First-principles data

r2SCAN+D3(BJ) run on (001) LaGa₂ surface (Imma), 4.2 Å film (remark: doubtful: it includes the strain energy of another functional's geometry) finished: E_surf = 1.3 J/m2
SevenNet-0 (machine-learned potential) run on TaN (P63/mmc), (10-10) surface, 10.0 Å film finished: E_surf = 1.5 J/m2
PET-OMAD-S (machine-learned potential) run on Ta₃Nb₃P₄N₂ (C2) finished: incompressibility = 221 GPa
DFT-PBEsol run on HfTi₂, thin film exposing the (100) face, about 7 Å thick ({111} on the underlying cubic axes), with Ta for the outermost Ti finished: work function φ = 4.6 eV
DFT-PBEsol run on WTiSi₂ (Pmm2), neutral tungsten vacancy, 32-atom cell, from the pure elements finished: ΔE_f = 1.8 eV
DFT-PBE run on CdZnSn2O6 (R3), neutral Cd vacancy, 40-atom cell finished: calculated max. energy gap near E_F = 1.219 eV, calculated gap between the highest occupied and lowest unoccupied levels = 0.000 eV
DFT-PBE run on CrMoCN (P3m1) (remark: doubtful) finished: incompressibility = 339 GPa
DFT (LDA) run on (110) Fe₂CoNi surface (Pmmm), 8.1 Å film finished: total magnetic moment per atom = 1.8 μB/atom
DFT-PBEsol run on A15 Mo₃Al (Pm3̄n), neutral aluminum vacancy, 32-atom cell, Mo-rich finished: ΔE_f = 2.9 eV
DFT-PBE run on chalcopyrite CuGaSe₂ (I4̄2d) (remark: doubtful: it includes the strain energy of another functional's geometry) finished: formation enthalpy = -0.5 eV per atom [experimental value: formation enthalpy = -316.6 kJ/mol, or -0.8203 eV/atom]
PW91 run on (001) Ca₂Bi surface (I4/mmm), 8.5 Å film finished: EA = 2.9 eV
r2SCAN+D3(BJ)-ATM run on Sn4As3P (Pm-3m), Sb substituting for Sn (next to 6 As), 1 in 16 finished: substitution energy E_sub = 0.2 eV
DFT-PBE run on MgZnCd₄O₆ (Cm) finished: formation enthalpy = -1.3 eV per atom
rSCAN run on Ag4SeTe (Pc), neutral Se-on-Te antisite, 24-atom cell, from the pure elements (remark: doubtful: it includes the strain energy of another functional's geometry) finished: ΔE_f = -0.2 eV
DFT-PBEsol run on Au2CuSn3 (Cmc21), As substituting for Sn (next to 4 Au and 2 Cu), 8.33% As finished: DOS near E_F (about ±0.4 eV) = 0.377 states/eV per atom
Stillinger-Weber (force field) run on W₂MoTe₂S₂Se₂, two-dimensional crystal finished: alloy formation energy referenced to the corresponding W₂MoS₄Se₂ and W₂MoTe₄Se₂ sheets = 34.65 meV/atom
WC run on Na₅C₃N₆ (Im3̄m), substitutional phosphorus on the carbon site, 1 in 6 finished: substitution energy E_sub = 0.8 eV
DFT-PBEsol run on Al₂Cu (P3̄m1), neutral oxygen at an interstitial site, 27-atom cell, Al-rich (remark: doubtful) finished: ΔE_f = -3.3 eV
PBE+D3(BJ) run on Sn₃S₄Se₂ (P3m1) finished: V/N = 23 Å^3/atom
MS2 run on (100) Ga₃P₂As surface (I4̄m2), 7.8 Å film finished: EA = 4.1 eV
PBEsol+D3(BJ) run on In4Ga3AlN8 (Cm), Cd substituting for In (site 2 of 4), 1 in 8 (remark: doubtful) finished: net spin magnetisation per cell = 0.000 Bohr magnetons, maximum site-projected spin moment = 0.000 Bohr magnetons
DFT-PBEsol run on Ni3Si (Pm-3m), (111) surface, 4.0 Å film finished: DOS near E_F (about ±0.2 eV) = 1.120 states/eV per atom
DFT-PBE run on (101) Zr₄CuHg surface (P4/mmm), 12.4 Å film finished: DOS near E_F (about ±0.2 eV) = 1.033 states/eV per atom
DFT-HSE06 run on orthorhombic GdScO₃ finished: maximum site-projected spin moment = 6.867 Bohr magnetons
HSE06@PBE run on (001) BaAg₂SnSe₄ surface (I222), 12.9 Å film finished: calculated minimum direct band gap = 1.411 eV
DFT-PBE run on HfZrS₃O (Amm2) finished: mean S–neighbor distance (3 nearest neighbors) = 2.551 Å
DFT-PBE run on (100) Pt₃Au₂Cu surface (C2/m), 17.3 Å film finished: average nearest-neighbour interatomic distance = 2.710 Å, z_max − z_min of the slab's atomic positions = 15.89 Å, min. internuclear distance = 2.655 Å
DFT-r2SCAN run on Ga₂Al₂SiO₈ (C2/m), neutral aluminum vacancy, 26-atom cell finished: net spin magnetisation per cell = 3 Bohr magnetons, maximum site-projected spin moment = 0.441 Bohr magnetons
DFT-PBEsol run on WC-type NbN finished: unit cell dimension a = 2.935 Å, unit-cell parameter c = 2.857 Å, density ρ = 8.327 g/cc, average nearest-neighbour interatomic distance = 2.217 Å, min. internuclear distance = 2.217 Å [experimental value: a = 2.95, c = 2.772 Å (WC type, N-deficient, NbN0.80-NbN0.90); NbN (hexagonal): density = 8.43 g/cm³]
DFT-PBE run on VTeSe, substitutional tantalum on the vanadium site in a sheet, 25% Ta finished: DOS near E_F (about ±0.4 eV) = 0.477 states/eV per atom, spin polarization around the Fermi energy = -13.89 %, net spin magnetisation per cell = 3.582 Bohr magnetons, maximum site-projected spin moment = 0.923 Bohr magnetons
HSE03 run on tetragonal perovskite SrZrO₃ finished: calculated electronic band gap = 4.9 eV
DFT-PBE run on ZrTe5, sheet finished: unit cell dimension a = 4.047 Å, unit-cell parameter b = 13.86 Å, average nearest-neighbour interatomic distance = 2.907 Å, vertical distance between the top and bottom atoms = 5.349 Å, mean Zr–neighbor distance (8 nearest neighbors) = 2.988 Å